Crystal & Symmetry & System & Theory & Formation energy [eV per atom] \\
\hline
MgLi$_{2}$SiS$_{4}$ & Aem2 & - & r2SCAN & -1.19 \\
Ni$_{2}$HfGe$_{2}$ & I4/mmm & - & rVV10 & -0.35 \\
ordered Sn$_{0.2}$Si$_{0.8}$C & R3m & - & r2SCAN & -0.03 \\
CuCdGaS3 & Cm & P1 order with 57% unlike pairs & HSE06 & -0.71 \\